| Crystal | Space group | Case | Functional | Surface energy per unit area [J/m^2] | expt. |
|---|---|---|---|---|---|
| (100)-oriented La$_3$BO$_3$N$_2$ surface | Pnma | outermost layer O, subsurface O and O | r2SCAN meta-GGA | 0.79 | - |
| (101)-oriented Sr$_2$Sn surface | Pnma | outermost layer Sn, subsurface Sr | r2SCAN meta-GGA | 0.67 | - |
| (100)-oriented SrPdIn surface | Pnma | outermost layer Sr, subsurface In | r2SCAN meta-GGA | 0.88 | - |
| (111)-oriented Ca$_2$BiPtO$_6$ surface | P2$_1$/c | outermost layer O, subsurface 3 O | r2SCAN meta-GGA | 0.90 | - |
| half-Heusler HfPdSn | F-43m | (110) surface, ending in HfPdSn over HfPdSn | r2SCAN meta-GGA | 1.87 | - |
| (100)-oriented BaCaMgSbAs surface | Cmc2$_1$ | outermost layer BaCaMgSbAs, subsurface BaCaMgSbAs | r2SCAN+rVV10 | 0.88 | - |
| (110)-oriented β-boron trioxide surface | Cmc2$_1$ | outermost layer BO, subsurface O | r2SCAN meta-GGA | 0.63 | B2O3 (phase not stated): mean surface energy = 0.096 J/m² (solid) |
| Co4Si | I4/m | (121) surface, ending in Co4Si over Co4Si | r2SCAN meta-GGA | 1.93 | - |